Computed values

- Rh3Ni3Ru2Al8 (P4mm): DFT-r2SCAN E_f -0.90 eV atom⁻¹
- LaIrSbO6 (P-31m): MACE-MPA-0 (machine-learned potential) E_f -1.97 eV atom⁻¹
- TaPtSe4 (P2/m): DFT-r2SCAN (remark: doubtful: it includes the strain energy of another functional's geometry) E_f -0.57 eV atom⁻¹
- Na6CuS4 (P6_3mc): DFT-HSE06 (remark: doubtful: it includes the strain energy of another functional's geometry) E_f -0.97 eV atom⁻¹
- Rb2ZnH4 (I4/mmm): DFT-PBEsol E_f -0.14 eV atom⁻¹
- Bi3Se3O2 (I4/mmm): vdW-DF (remark: doubtful: it includes the strain energy of another functional's geometry) E_f -0.65 eV atom⁻¹
- ordered TiS0.75Se0.25Te (P3m1): vdW-DF2 E_f -0.84 eV atom⁻¹
- SrNbPS2 (P4/mmm): DFT-HSE06 (remark: doubtful: it includes the strain energy of another functional's geometry) E_f -1.07 eV atom⁻¹
- MoMg6 (Fm-3m): DFT-PBEsol E_f 0.27 eV atom⁻¹
- Hf2NiSi3 (Fmmm): DFT-r2SCAN E_f -0.68 eV atom⁻¹
- CoPt4Fe3 (I4/mmm): DFT-HSE06 (remark: not the ground state; doubtful: it includes the strain energy of another functional's geometry) E_f -0.51 eV atom⁻¹
- Ti4RuPt (P4/mmm): DFT-PBEsol E_f -0.62 eV atom⁻¹
- FeAg8 (I4/mmm): DFT-PBEsol E_f 0.16 eV atom⁻¹
- ordered Sr0.5Ca0.5O2 (C2/m): DFT-PBEsol E_f -2.03 eV atom⁻¹
- Cr3Te4 (R-3): rSCAN (remark: doubtful: it includes the strain energy of another functional's geometry) E_f -0.07 eV atom⁻¹
- FePtNi4 (Cmmm): DFT-PBEsol E_f -0.09 eV atom⁻¹
- ordered W0.5Mo0.5O3 (R3m): MS2 (remark: doubtful: it includes the strain energy of another functional's geometry) E_f -2.06 eV atom⁻¹
- CrMoPt6 (P-6m2): DFT-HSE06 (remark: doubtful) E_f -0.30 eV atom⁻¹
- CsBe4As3 (P4/mmm): DFT-r2SCAN E_f -0.36 eV atom⁻¹
- Sc3Au2Zn2Ge2 (Cm): DFT-r2SCAN E_f -0.68 eV atom⁻¹
- Mn5Co6In (Cmmm): BEEF-vdW (remark: doubtful: it includes the strain energy of another functional's geometry) E_f 0.01 eV atom⁻¹
- Fe2Co3Zn (P-3m1): DFT-r2SCAN (remark: doubtful: it includes the strain energy of another functional's geometry) E_f -0.13 eV atom⁻¹
- ZrScFe7 (Cm): DFT-r2SCAN (remark: doubtful: it includes the strain energy of another functional's geometry) E_f -0.08 eV atom⁻¹
- Cd3Sn2Se2Te3 (C2/m): MACE-MPA-0 (machine-learned potential) E_f -0.37 eV atom⁻¹